{"formula": "rhombohedral CuCs₅SbAs", "sg": "R3m, No. 160", "xc": "r2SCAN+D3(BJ)-ATM", "volume per atom [A^3/atom]": 41.0}